DFT results

compound	symmetry	theory	electronic density of states near the Fermi level (within about 0.4 eV) [states/eV per atom]
CoAl2	Fm-3m	BEEF-vdW	0.619
TaSn3S4Se4	Pm	r²SCAN+D3(BJ)	0.233